{"formula": "Mo2Ni3Si", "sg": "P63/mmc", "xc": "r2SCAN+SOC", "orbital contribution to the Mo magnetic moment with spins oriented along the c axis [Bohr magnetons]": 0.002, "orbital contribution to the Ni magnetic moment with spins oriented along the c axis [Bohr magnetons]": 0.028, "orbital moment of Ni for a-axis magnetisation [Bohr magnetons]": 0.019}
{"formula": "NpNCl", "sg": "R-3m", "xc": "r2SCAN+rVV10", "V/N [Å^3/atom]": 20}
{"formula": "Mn₃Ru₃ZnP₄", "sg": "P6̄m2, no. 187", "xc": "r2SCAN+SOC", "orbital contribution to the Mn magnetic moment with spins oriented along the c axis [Bohr magnetons]": 0.020, "orbital moment of Mn for a-axis magnetisation [Bohr magnetons]": 0.015}
{"formula": "YCuS2", "sg": "P212121", "xc": "r2SCAN+SOC", "remark": "The undoped crystal's own electrons and holes change the coefficient by 10 μV/K or more up to 10¹⁸ per cm³ at 900 K, and the second set's often at heavier doping and lower temperature too. Those values hang on the gap, and on giving electrons and holes the same relaxation time. r2SCAN usually makes a gap too narrow. HSE06 gives these bands a gap of 2.10 eV", "σ/τ (undoped, 600 K) [×10¹⁸ per Ω m s]": 1.4e-05}
{"formula": "57R-silicon carbide", "case": "electrons", "xc": "r2SCAN+SOC", "S at carrier concentration 1e+18 cm⁻³ and T = 900 K [uV/K]": -610, "S at carrier concentration 1e+19 cm⁻³ and T = 900 K [uV/K]": -414, "S at carrier concentration 1e+20 cm⁻³ and T = 900 K [uV/K]": -232, "S at carrier concentration 1e+21 cm⁻³ and T = 900 K [uV/K]": -102}
{"formula": "YPd2Au", "sg": "P4/mmm", "case": "197Au Mössbauer spectrum", "xc": "r²SCAN", "quadrupole splitting ΔEQ of Au [mm/s]": -1.57, "gold electric field gradient (Vzz) [×10²¹ V/m²]": -14.8, "asymmetry parameter of the electric field gradient at Au": 0.00}
{"formula": "Sb₄SiTe₇", "sg": "P3̄m1, no. 164", "xc": "r2SCAN+SOC", "remark": "The undoped crystal's own electrons and holes change the coefficient by 10 μV/K or more up to 10¹⁸ per cm³ at 300 K, up to 10¹⁹ at 600 K and up to 10²⁰ at 900 K, and the second set's often at heavier doping and lower temperature too. Those values hang on the gap, and on giving electrons and holes the same relaxation time. r2SCAN usually makes a gap too narrow. HSE06 gives these bands a gap of 0.08 eV", "Seebeck tensor component Saa at 300 K without doping [uV/K]": 45, "Seebeck tensor component Saa at 600 K without doping [uV/K]": 58, "Seebeck tensor component Saa at 900 K without doping [uV/K]": 37, "Sc (undoped, 600 K) [uV/K]": 246}
{"formula": "La₂Rh₄GeP₃", "sg": "P4̄m2, no. 115", "xc": "r²SCAN", "stiffness matrix element C66 [GPa]": 31.7}
{"formula": "K₃ScSb₂", "sg": "Ibam, no. 72", "xc": "r2SCAN+rVV10 shifted to the HSE06 gap", "direct contribution to the absorption coefficient at 589 nm [per μm]": 6.4}
{"formula": "Cu2BeSnS4", "sg": "I-42m", "xc": "GW (G0W0@r2SCAN)", "calculated direct gap Eg^dir [eV]": 1.10, "calculated energy gap including spin-orbit interaction [eV]": 1.09, "calculated lowest direct energy gap with spin–orbit effects [eV]": 1.09}
{"formula": "PtAg₂Ga₈", "sg": "C2/m, no. 12", "xc": "r²SCAN", "platinum electric field gradient (Vzz) [×10²¹ V/m²]": -4.66, "asymmetry parameter of the electric field gradient at Pt": 0.68}
{"formula": "Ba₂AgAuZn", "sg": "P2₁/m, no. 11", "case": "197Au Mössbauer spectrum", "xc": "r²SCAN", "quadrupole splitting ΔEQ of Au [mm/s]": 2.75, "gold electric field gradient (Vzz) [×10²¹ V/m²]": 24.7, "asymmetry parameter of the electric field gradient at Au": 0.56}
{"formula": "CaAuP", "sg": "P6₃/mmc, no. 194", "xc": "HSE06+SOC", "intrinsic charge-carrier density (ni, 300 K) [per cm³]": 9.4e+18, "intrinsic charge-carrier density (ni, 600 K) [per cm³]": 2.6e+19, "intrinsic charge-carrier density (ni, 900 K) [per cm³]": 5.6e+19}
{"formula": "WSeS (tungsten sulfoselenide)", "sg": "P3̄m1, no. 164", "case": "electrons", "xc": "HSE06+SOC", "maximum PF/τ at 900 K with a Seebeck coefficient of at least 100 μV/K in magnitude [×10¹⁰ W/(m K² s)]": 28}
{"formula": "TlBaFe₂Br₈", "sg": "P1, no. 1", "xc": "r2SCAN+U+rVV10", "separation of the two highest valence bands in the VBM spin channel [eV]": 0.41}
{"formula": "Sr6Os2ON6", "sg": "R-3", "xc": "r²SCAN", "absolute value of eQV_zz/h at the osmium nucleus [MHz]": 705, "highest nuclear quadrupole resonance frequency of osmium [MHz]": 352}